Formula & System & Method & Remark & Free-surface segregation energy from its most stable form, which pushes one Co off its site into an interstice, in bulk CoSi2 (negative if bound) (solute on the CoSi2 fracture surface) [eV] \\
\hline
interstitial N at the coincidence interface of Si-terminated CoSi2(111) with β-Si3N4(0001) & solute coverage 1 atom per 0.49 nm², 4:1 coincidence cell, 0° rotation, Si3N4 strained -1.2% and -1.2% & r2SCAN & not checked against measurements; an idealized interface, with no sites tried inside the Si3N4; depends on the coverage, as the cell is narrow; may not be fully relaxed; the fracture surfaces are metastable & -0.92 \\